Computed values

Hf5Ge3 [P63/mcm], Al substituting for Ge, 16.7% Al by GGA-PBE -> electronic density of states near the Fermi level (within about 0.4 eV) 0.523 states/eV per atom
RhPt [R-3m, rhombohedral], nickel replacing platinum (Ni(Pt)), 25% Ni by GGA-PBE -> electronic density of states near the Fermi level (within about 0.4 eV) 1.570 states/eV per atom, spin polarisation near the Fermi level -10.75 %, maximum local spin moment 0.938 μ_B